{"compound": "non-crystalline WO3 bearing 4.1 surface OH per nm² to mimic the native oxide of W metal in comparison with non-crystalline SiO2 bearing 4.1 surface OH per nm²", "system": "initial uptake of tetraisopropoxohafnium with no inhibitor, at 10 Pa precursor", "method": "transition-state theory on rev-vdW-DF2//r2SCAN+rVV10 (no better than guessing on published processes)", "remark": "this method missed its lab check on sticking probabilities; first steps on ideal surfaces, not a film's selectivity; one patch of a glass that a learned potential made; the slab has a lower form; this approach missed its lab check on selectivity; uptake on oxidised W may be too high", "log10 of the uptake rate on oxidised W over that on SiO2 (150 °C)": 0.0, "log10 of the uptake rate on oxidised W over that on SiO2 (250 °C)": 0.0, "log10 of the uptake rate on oxidised W over that on SiO2 (350 °C)": 0.2}